Calculated properties

TaW3 (Cmmm, #65); DFT-PBE; E_f: -0.06 eV per atom